DFT results

* cubic Pd1 Se1 Te1 (space group P2₁3): PET-OMAD-S (machine-learned potential) energy of mixing from PdTe2 and PdSe2 in the Pa-3 structure -2.703 meV/atom